[SevenNet-0 (machine-learned potential)] Mg5 Pd1 in P4/mmm (remark: without LO-TO splitting): ω_max(Γ) = 249 1/cm